Calculated properties

When a surface Hf atom (bonded to 7 O, and to N of the adsorbate; 1.9 Å below the adsorbate-free surface's top heavy atom) beside reacted W(NtBu)2(NMe2)2 (turned into C12H31N4OW (with OH from the slab, on Hf and O)) on hydroxylated monoclinic HfO₂(1̄11) surface (2.3 terminal OH/nm², 2.3 bridging OH/nm²) (coverage 0.57 per nm²) is calculated with r2SCAN ΔSCF on r2SCAN+rVV10 geometries (remark: its lab check passed, but had no case like this; its calibration, in a metal, may not carry over; other products may be lower; less sure for a transition metal in a compound), the binding energy E_b of the hafnium 4f7/2 level with respect to the vacuum level of the surface without adsorbates (calibrated to one measured line) is 21.47 eV.